{"formula": "amorphous indium-gallium oxide (1:2 In:Ga)", "case": "Ga atom (bonded to 5 O at 1.87 to 1.96 Å), quenched, defect-free, sample ID 2", "xc": "HSE06 on r²SCAN geometries", "remark": "such values missed their lab check; a learned potential made the glass", "C_Q(⁷¹Ga) [MHz]": -11.3}